DFT results

According to r2SCAN, cubic AgCu4Sn [F-43m] has a calculated band-gap energy of 0.00 eV.
According to BEEF-vdW, rhombohedral ScTlTe2 [R-3m] has a V/N of 33.2 A^3/atom.